- Sc2CoIn8(112) slab (P4/mmm, #123), no spin: r2SCAN surface energy 0.85 J/m²
- Ta5V(110) slab (Cmmm, #65): r2SCAN surface energy 2.76 J/m²
- Y2CH(10-14) slab (R-3m, #166): PBEsol surface energy 1.13 J/m²
- RbCO2N4(110) slab (C2/c, #15): r2SCAN (remark: may be polar) surface energy 0.19 J/m²
- CaHf3N4(10-10) slab (P6_3/mmc, #194): r2SCAN surface energy 1.96 J/m²
- PbBi6O12 (R-3), (21-31) surface: r2SCAN surface energy 0.24 J/m²
- Ta2NiAs(012) slab (P2_1/m, #11), no spin: r2SCAN surface energy 1.88 J/m²
- Nb8Fe (R-3), (2-1-13) surface: r2SCAN+rVV10 surface energy 2.52 J/m²